First-principles data

Calculations on Ca4BiSb3Se8F4 [I4mm] with r2SCAN+D3(BJ) yield a mixing energy relative to CaBiSe2F and CaSbSe2F in the P4/nmm structure of 2.637 meV atom⁻¹.